Simulation summary

Ga₂AlPSb₂ [I4̄m2, tetragonal] by DFT-PBEsol -> K0 71 GPa
LaLu₅WO₁₂ [P1, triclinic] by DFT-PBEsol -> Hill shear modulus 62.86 GPa, Young's modulus (Voigt–Reuss–Hill average) 165.4 GPa, polycrystalline Poisson's ratio ν (Hill average) 0.316, longitudinal acoustic velocity (polycrystalline average) 5.027 km/s, transverse wave speed cT in a polycrystalline solid 2.607 km/s